First-principles data

crystal	system	functional	remark	average H nearest-neighbor distance [Å]	smallest first-neighbour distance around hydrogen [Å]	maximum nearest-neighbor (NN) distance d_max of H [Å]	H off-centering distance [Å]	average bond length of the replaced host atom before doping [Å]
R3m-phase InGaZnO4 doped on the O site at H/(H + O) = 6.25 at.% (3.1×10²¹ H atoms/cm³)	crystal with Ga and Zn in separate layers, periodic array of neutral dopants, site beside 1 Ga and 3 Zn, at the undoped r2SCAN lattice, site symmetry 3m	r2SCAN	not checked against measurements	2.070	1.889	2.612	0.36	1.988